At the r²SCAN level, InAlTeO$_{6}$ (P-31c) shows a mean atomic volume of 11.1 Å³/atom.

At the r²SCAN+rVV10 level, C$_{8}$H$_{12}$ClN$_{3}$O (P-1) shows a hole effective mass along b of 2.1 m_e and a hole effective mass at 20° from [11−1] of 12 m_e.

According to r²SCAN+rVV10, (C6H10N2)(ClO4)2 (P-1) has a splitting of the top two valence bands of 0.11 eV.

At the r²SCAN shifted to the HSE06 gap + spin-orbit coupling level, Rb2SrPbF6 (Fm-3m) shows a direct optical absorption onset E$_{onset}$ at 10 μm⁻¹ of 5.62 eV, a direct-transition absorption coefficient α(589 nm) of 0.00 per μm and a photovoltaic efficiency limit of a 0.5 μm film from direct optical transitions of 0.0 %.

At the r²SCAN+rVV10 level, HgBr2 (P-3m1) shows a stiffness matrix element C$_{11}$ of 38.0 GPa, a stiffness matrix element C$_{12}$ of 30.3 GPa, a stiffness matrix element C$_{13}$ of 12.2 GPa, a stiffness matrix element C$_{33}$ of 23.2 GPa, a stiffness matrix element C$_{44}$ of 2.8 GPa and a stiffness matrix element C$_{14}$ of 3.7 GPa.

According to r²SCAN, α-LiGaO$_{2}$ has a linear pressure coefficient of E$_{g}$ of 51.7 meV/GPa, a calculated V(dE_g/dV) of -6.98 eV, a calculated a$_{V}$ (lowest direct gap) of -7.61 eV and a bulk modulus −V(∂P/∂V) of 135 GPa.

According to r²SCAN, YScZnAl (F-43m) has an intensity reflection coefficient at 450 nm of 51 %, an intensity reflection coefficient at 550 nm of 55 %, an intensity reflection coefficient at 633 nm of 57 % and an intensity reflection coefficient at 650 nm of 57 %.

At the r²SCAN shifted to the HSE06 gap + spin-orbit coupling level, SrYNpO$_{6}$ (P-31c) shows a direct optical absorption onset E$_{onset}$ at 1 μm⁻¹ of 2.93 eV, a calculated blueshift of the absorption onset from the bandgap of 0.03 eV, a direct optical absorption onset E$_{onset}$ at 10 μm⁻¹ of 4.32 eV, a direct-transition absorption coefficient α(589 nm) of 0.00 per μm and a photovoltaic efficiency limit of a 0.5 μm film from direct optical transitions of 4.9 %.

At the GW (G0W0@r²SCAN) level, Li$_{2}$TaNbO$_{6}$ (P4mm) shows a calculated lowest direct bandgap of 4.16 eV, a quasiparticle weight at the valence band maximum of 0.75, a quasi-particle pole strength at the conduction band bottom of 0.80, a calculated E$_{g}$ (with SOC) of 4.09 eV and a calculated direct band gap with SOC of 4.15 eV.

According to r²SCAN, La$_{5}$MgGa$_{4}$ (P4/mmm) has a DOS at the Fermi level of 0.66 per eV per atom.

According to r²SCAN+U, Co$_{2}$(PO$_{4}$)Cl (C2/c) has a number of electrons in occupied 3p states per Cl atom of 5.6 and a band center ε_3p − E$_{VBM}$ of occupied Cl states of -2.72 eV.

At the r²SCAN level, Li$_{6}$TeO$_{6}$ (R-3) shows a density of states effective mass for electrons of 0.60 m_e, a N$_{C}$ (300 K) of 1.2e+19 cm⁻³, an energy separation to the next conduction band of 2.75 eV, an effective mass (holes) of 5.4 m_e, a valence-band density-of-states effective mass of 20 m_e and a VB effective density of states at 300 K of 2.2e+21 cm⁻³.

At the r²SCAN level, Ba$_{3}$Ga$_{2}$Al$_{4}$ (C2/m) shows a DOS at the Fermi level of 0.52 per eV per atom.

At the r²SCAN level, PbTmCuSe$_{3}$ (Pnma) shows a hole effective mass along b of 0.46 m_e, a hole effective mass along a of 1.5 m_e and a hole eff. mass (c direction) of 2.3 m_e.

According to r²SCAN+rVV10 shifted to the HSE06 gap, Ba$_{2}$ZnSbAs (P2$_{1}$/m) has a long-wavelength index of refraction of 3.11, a high-frequency relative permittivity of 9.65, an index of refraction n for 589 nm light of 3.67, an optical anisotropy Δn in the long-wavelength limit of 0.566, an optical birefringence at 589 nm of 0.604 and a direct optical absorption onset E$_{onset}$ at 1 μm⁻¹ of 1.35 eV.

At the r²SCAN+rVV10 shifted to the HSE06 gap level, LiAg$_{3}$HfTe$_{4}$ (P-43m) shows a direct-transition absorption coefficient α(589 nm) of 0.00 per μm and a photovoltaic efficiency limit of a 0.5 μm film from direct optical transitions of 6.8 %.